Simulation summary

| crystal | symmetry | system | lab value | method | remark | result |
|---|---|---|---|---|---|---|
| Sc$_{3}$GaO | P6$_{3}$/mmc, hexagonal | - | - | MACE-MPA-0 (machine-learned potential) | - | elastic constant C$_{44}$ 21.16 GPa; ν (Hill average) 0.286; aggregate compressional wave velocity V$_{P}$ 5.888 km/s; transverse elastic wave velocity in the polycrystal 3.222 km/s; θ$_{D}$ from the mean sound velocity 417.6 K |
| BaCoS2O8 | C2/m | - | - | PBEsol+SOC | - | max. atomic spin moment m$_{s}$ 2.614 μ_B |
| thortveitite-type Sc2Ge2O7 | C2/m | -1.5% biaxial strain in the (100) plane | - | MACE-MPA-0+D3(BJ) (machine-learned potential) | - | average volume per atom 12.5 A^3/atom |
| CdZn3Te2Se2 | Pmm2 | - | - | DFT-LDA | - | formation energy from the elements -0.48 eV per atom |
| In$_{4}$Co$_{4}$BiSb$_{3}$ | P$\bar{4}$3m, cubic | - | - | OFR2 | - | calculated bandgap 0.00 eV |
| AgCd2GaSe4 | I-42m | - | - | vdW-DF3-opt1 | - | average volume per atom 26.4 A^3/atom |
| Pb$_{2}$MgS$_{3}$ | P$\bar{3}$m1, trigonal | - | - | GGA-PBEsol | - | average volume per atom 22.9 A^3/atom |
| La$_{2}$AlSi$_{2}$ | Immm, orthorhombic | - | - | HISS | - | θ$_{D}$ from the mean sound velocity 383.1 K |
| Mg$_{2}$SnPbPAs$_{3}$ | P1, triclinic | - | - | r²SCAN | - | formation energy from the elements -0.34 eV per atom |
| NaInI$_{4}$ | I$\bar{4}$, tetragonal | - | - | PET-OMat-S+D3(BJ) (machine-learned potential) | - | elastic constant C$_{11}$ 5.30 GPa; elastic constant C$_{12}$ 4.75 GPa; elastic constant C$_{13}$ 5.07 GPa; elastic constant C$_{33}$ 3.83 GPa; elastic constant C$_{44}$ 2.23 GPa |
| Zr$_{2}$InC | R3m, rhombohedral | - | - | PET-OMAD-S (machine-learned potential) | - | formation energy from the elements -0.77 eV per atom |
| AlSc$_{2}$Ga$_{2}$N$_{5}$ | R$\bar{3}$m, rhombohedral | - | - | GGA-PBEsol | - | formation energy from the elements -1.14 eV per atom |
| Ti6Ru2CoNiCu2 | I4mm | - | - | PET-OMat-S (machine-learned potential) | - | max. Γ phonon freq. (computed cell) 296.7 cm-1 |
| CaMgLa2 | Pmm2 | - | - | DFT-LDA | - | formation energy from the elements 0.00 eV per atom |
| L21 NbRu$_{2}$Al | - | +0.8% [001] uniaxial strain | - | GGA-PBEsol | - | electronic DOS in a window of about ±0.2 eV centered on the Fermi energy 0.081 states/eV per atom; elastic strain energy 0.952 meV/atom; tension-positive uniaxial stress 2.662 GPa |
| ZrTaV$_{10}$ | C2/m, monoclinic | - | - | GGA-PBEsol | - | θ$_{D}$ from the mean sound velocity 249.4 K |
| BaMgS2 | Cmcm | - | - | evGW0@r2SCAN | - | calculated minimum direct energy gap 4.058 eV |
| TiO$_{2}$ | Pna2$_{1}$, orthorhombic | - | TiO2 (anatase, I41/amd): band gap = 3.2 eV (bulk) | AM05 | - | calculated bandgap 3.27 eV |
| YLuPAsO8 | I-4m2 | on the lattice of YLuVAsO8 | - | r²SCAN | - | lowest optical phonon frequency at Γ (imaginary shown as negative) 121.1 cm-1; ε$_{∞}$ (isotropic average) 3.240; static refractive index n(0) averaged over directions 1.800; birefringence n$_{∥}$ − n$_{⊥}$ relative to the optic axis 0.113 |
| SrSnS3 | R-3c | - | - | revTPSS | - | formation energy from the elements -1.07 eV per atom |
| Ta3CN2 | Cm | - | - | r²SCAN | - | average of the 6 shortest interatomic distances from the Ta site 2.237 Å |
| Rb2Cd2SSe2 | C2/m | - | - | HSE | - | calculated bandgap 2.25 eV |
| GeSn$_{3}$Te$_{3}$Se | Amm2, orthorhombic | - | - | r²SCAN | - | lowest optical phonon frequency at Γ (imaginary shown as negative) 26.40 cm-1 |
| La2Ni3Ge | P-6m2 | +1% biaxial strain in the (0001) plane, other dimensions held | - | MS0 | - | electronic DOS in a window of about ±0.2 eV centered on the Fermi energy 0.663 states/eV per atom; elastic strain energy 2.912 meV/atom; average in-plane normal stress (+ tensile, − compressive) 2.190 GPa |
| TiNb2Sn | P42/mmc | - | - | GGA-PBEsol | - | average volume per atom 17.9 A^3/atom |
| Ba$_{2}$FeSbO$_{6}$ | Fm$\bar{3}$m, cubic | - | - | GGA-PBEsol | not the ground state | lowest optical phonon frequency at Γ (imaginary shown as negative) 121.2 cm-1 |
| AgI3 | R-3m | - | - | r2SCAN0 | - | average volume per atom 39.8 A^3/atom |
| AgCuIn$_{2}$Se$_{3}$S | P1, triclinic | - | - | GGA-PBEsol | - | formation energy from the elements -0.41 eV per atom |
| BaCu$_{2}$HfS$_{4}$ | I222, orthorhombic | -2.4% [100] uniaxial strain | - | AM05 | - | elastic strain energy 2.871 meV/atom; tension-positive uniaxial stress -1.630 GPa |
| TaNb$_{2}$S$_{6}$H$_{3}$ | Cm, monoclinic | - | - | rVV10 | - | lowest optical phonon frequency at Γ (imaginary shown as negative) 136.1 cm-1 |
| Hf$_{3}$ZrN | Pm$\bar{3}$m, cubic | - | - | vdW-DF3-opt1 | - | ν (Hill average) 0.275; aggregate compressional wave velocity V$_{P}$ 4.712 km/s; transverse elastic wave velocity in the polycrystal 2.626 km/s; θ$_{D}$ from the mean sound velocity 333.2 K |
| Tl4As3Bi | P-43m | - | - | PET-OMAD-S (machine-learned potential) | without LO-TO splitting | maximum zone-center phonon frequency (no LO-TO splitting) 170 cm-1 |